DFT results

We ran rev-vdW-DF2 on tetragonal BaPt2As (I-42d) (remark: doubtful: it includes the strain energy of another functional's geometry) and found that its E_form is -0.7 eV per atom.
When tetragonal RhAl5 (I4/mcm) is calculated with SCAN+rVV10, the density of electronic states g(E) within roughly 0.4 eV on either side of the Fermi level is 0.316 states/eV per atom.
When a neutral missing Ta atom (VTa) (next to 8 Ru, 4 Ta and 2 Ti) in orthorhombic TiTaRu2 (Cmmm) (24-atom cell) is calculated with HSE06, the density of electronic states g(E) within roughly 0.4 eV on either side of the Fermi level is 0.240 states/eV per atom.
When the (101) surface of BaBe2N2 (I4/mcm) (9.3 Å film) is calculated with r2SCAN, the conduction band minimum below the vacuum level is 1.3 eV.
When Tl substituting for In in InAl3P4 (R3m) (1 in 4) is calculated with HSE06 (remark: doubtful: it includes the strain energy of another functional's geometry), the energy of substitution is 1.1 eV.
We ran r2SCAN on ZnGa8Al2 (P4/mmm) and found that its density of electronic states g(E) within roughly 0.4 eV on either side of the Fermi level is 0.354 states/eV per atom.
When the (100) facet of tetragonal Ti5In2Sn (I4/mmm) (10.3 Å film) is calculated with r2SCAN, the work function Φ is 4.2 eV.
We ran MACE-MPA-0 (machine-learned potential) on the (110) facet of monoclinic La2AgP2O (C2/m) (8.0 Å film) and found that its surface energy is 1.0 J m⁻².
When a neutral missing Si atom (VSi) (4-fold site) in tetragonal Ca2Cu4GaSi3 (P-4m2) (30-atom cell, from the pure elements) is calculated with PBEsol (remark: doubtful), the defect formation enthalpy ΔH_f is 1.8 eV.
When rhombohedral CdZn5S3Se3 (R3) is calculated with HSE06, the computed widest band gap in the vicinity of the Fermi level is 2.317 eV and the computed HOMO-LUMO energy gap ΔE_HL is 2.317 eV.
We ran HSE06 on Ge-site As (AsGe) in orthorhombic CaMgGe (Pnma) (1 in 8) (remark: doubtful: it includes the strain energy of another functional's geometry) and found that its energy of substitution is -0.7 eV.
We ran PET-OMat-S (machine-learned potential) on orthorhombic CoNiGeSi (Pmm2) (remark: doubtful: it relaxed to a cell whose proportions differ from the given one's by over 8%) and found that its E_form is -0.3 eV per atom.
When orthorhombic Cd5Sn3S8 (Pmm2) is calculated with SCAN, the computed electronic band gap is 0.0 eV.
When neutral C in an interstitial position (C(i)) in tetragonal Ti3RhZn2 (P4mm) (24-atom cell) is calculated with BEEF-vdW, the density of electronic states g(E) within roughly 0.4 eV on either side of the Fermi level is 0.864 states/eV per atom.
We ran vdW-DF3-opt2 on a two-dimensional crystal of trigonal HfZrNbS6 (P312) (1 layer) and found that its density of electronic states g(E) within roughly 0.2 eV on either side of the Fermi level is 0.524 states/eV per atom.
When a neutral Nb vacancy in NbCr (Pm-3m) (32-atom cell) is calculated with r2SCAN, the avg. 1NN radial relaxation around the defect (+ outward, − inward) is -0.023 Å and the displacement d_max of the most displaced host atom is 0.039 Å.